DFT results

## CoPt2Ni3 (Cm), (010) surface, 7.9 Å film
HSE results
remark: doubtful: it includes the strain energy of another functional's geometry
specific surface energy: 1.91 J/m^2